Calculated properties

compound & case & functional & remark & spin moment change Δm_s of the FM slab on coating [μB per molecule] \\
\hline
bare Ni(111) & ordered monolayer of the carboxylic acid C11H5F17O2 (R-COOH → RCOO* + ½ H2, R = 1H,1H,2H,2H-perfluorodecyl), 3.21 molecules per nm², 1 per cell & optB88-vdW on rev-vdW-DF2 geometries & not checked against measurements; uncertain by about 0.2 μB & 0.1 \\